We ran r²SCAN on HSE06 geometries on O on N's site next to S on N's site in BN (space group F-43m) (charge +1, spin 1/2, about Cs symmetry, nucleus: S with 4 B at 1.70 to 1.79 Å, part of the defect, 1.7 Å from the atom with the most spin) (remark: this charge is never the stable one) and found that its quadrupole coupling eQVzz/h of ³³S is -1.58 MHz and its net spin on the atom (in its Voronoi cell) is 0.053 electrons.

When the (S_O–Be_Ga) defect complex in beta-gallium sesquioxide (space group C2/m, monoclinic) (charge 0, spin 1/2, on the Ga site with 4 O at a mean 1.84 Å and the O site with 3 Ga at a mean 1.91 Å, about Cs symmetry, nucleus: S with 1 Be at 2.17 Å and 2 Ga at 2.32 Å, part of the defect and with the most spin) is calculated with PBEsol on HSE06 geometries (remark: this charge is never the stable one), the quadrupole coupling eQVzz/h of ³³S is -28.7 MHz and the net spin on the atom (in its Voronoi cell) is 0.604 electrons.

When S on O's site next to interstitial F in α-quartz SiO2 (space group P3221) (charge 0, spin 1/2, about C1 symmetry, nucleus: S with 1 Si at 2.09 Å, part of the defect and with the most spin) is calculated with HSE06, the quadrupole coupling eQVzz/h of ³³S is -39.4 MHz, the field-gradient asymmetry η is 0.79, the net spin on the atom (in its Voronoi cell) is 0.829 electrons, the net s spin on the atom (in its PAW sphere) is 0.016 electrons, the net p spin on the atom (in its PAW sphere) is 0.514 electrons and the net d spin on the atom (in its PAW sphere) is 0.002 electrons.

We ran r²SCAN on HSE06 geometries on the (S_Si–Au_Si) defect complex in Si (elemental silicon) (charge 0, spin 1/2, about Cs symmetry, nucleus: S with 3 Si at 2.31 Å and 1 Au at 2.77 Å, part of the defect, 2.77 Å from the atom with the most spin) and found that its quadrupole coupling eQVzz/h of ³³S is 20.8 MHz and its net spin on the atom (in its Voronoi cell) is 0.011 electrons.

When S on O's site next to Sr on Hf's site in monoclinic HfO2 (space group P21/c) (charge -1, spin 1/2, on the O site with 3 Hf at a mean 2.08 Å, about C1 symmetry, nucleus: S with 2 O at 2.33 to 2.56 Å, 3 Hf at 2.44 to 2.73 Å and 1 Sr at 2.92 Å, part of the defect and with the most spin) is calculated with r²SCAN on HSE06 geometries (remark: this charge is never the stable one), the quadrupole coupling eQVzz/h of ³³S is -28.7 MHz and the net spin on the atom (in its Voronoi cell) is 0.557 electrons.

We ran PBEsol on HSE06 geometries on the (S_N–Li_Ga) defect complex in GaN (gallium mononitride) (charge 0, spin 1/2, about Cs symmetry, nucleus: S with 3 Ga at 2.23 to 2.25 Å and 1 Li at 2.25 Å, part of the defect, 3.19 Å from the atom with the most spin) and found that its quadrupole coupling eQVzz/h of ³³S is 9.16 MHz and its net spin on the atom (in its Voronoi cell) is 0.029 electrons.

We ran PBEsol on HSE06 geometries on S on O's site next to S on O's site in wurtzite ZnO (space group P63mc) (charge +1, spin 1/2, about Cs symmetry, nucleus: S with 4 Zn at 2.27 to 2.34 Å, part of the defect and with the most spin, mean of 2 alike) (remark: this charge is never the stable one) and found that its quadrupole coupling eQVzz/h of ³³S is -12.0 MHz and its net spin on the atom (in its Voronoi cell) is 0.239 electrons.

We ran r²SCAN on HSE06 geometries on the (S_Ge–Bi_Ge) defect complex in Ge (germanium) (at the measured lattice, charge 0, spin 1/2, about Cs symmetry, nucleus: S with 3 Ge at 2.31 to 2.67 Å, part of the defect, 2.67 Å from the atom with the most spin) (remark: this charge is never the stable one; sensitive to the k-mesh) and found that its quadrupole coupling eQVzz/h of ³³S is 22.3 MHz and its net spin on the atom (in its Voronoi cell) is 0.132 electrons.

We ran DD-PBE0 on HSE06 geometries on the point defect S_O in monoclinic zirconium(IV) oxide (space group P21/c, monoclinic) (charge -1, spin 1/2, on the O site with 3 Zr at a mean 2.09 Å, about C1 symmetry, nucleus: S with 4 Zr at 2.39 to 3.07 Å and 2 O at 2.69 to 2.72 Å, part of the defect, 2.42 Å from the atom with the most spin) and found that its quadrupole coupling eQVzz/h of ³³S is -7.30 MHz and its net spin on the atom (in its Voronoi cell) is 0.013 electrons.

When Hf on Al's site next to S on N's site in wurtzite AlN (space group P63mc) (charge 0, spin 1, about C3v symmetry, nucleus: S with 3 Al at 2.19 Å and 1 Hf at 2.40 Å, part of the defect, 2.4 Å from the atom with the most spin) is calculated with r²SCAN on HSE06 geometries, the quadrupole coupling eQVzz/h of ³³S is 2.35 MHz and the net spin on the atom (in its Voronoi cell) is 0.181 electrons.